Calculated properties

Q: What does DFT-r2SCAN give for Ruddlesden-Popper Ba2ZrO4 (#139) (strained +6.75% in shear between [110] and [001])?
A: The theoretical band gap is 3.6 eV.

Q: What does DFT-PBEsol give for TiCoPtAl (#22)?
A: The theoretical band gap is 0.0 eV.